Computed values

| Crystal | System | Method | Result |
|---|---|---|---|
| w-AlN | Sb incorporated on the Al sublattice (Sb_Al), charge state q = 0 | r2SCAN | distance from Sb to N (the 3 nearest N) 2.09 Å; stretching force constant between Sb and N (the 3 nearest N) 10.9 eV/Å²; distance from Sb to N (the 4th nearest N) 2.62 Å; stretching force constant between Sb and N (the 4th nearest N) 0.7 eV/Å² |
| zinc-blende BN | Sb incorporated on the B sublattice (Sb_B), net charge +2 e | r2SCAN | distance from Sb to N (the 4 nearest N) 1.87 Å; stretching force constant between Sb and N (the 4 nearest N) 32.7 eV/Å² |